- Σ5 (110)/(7-10)[001] asymmetric tilt grain boundary in bcc W: r2SCAN smallest distance between two W atoms 2.57 angstrom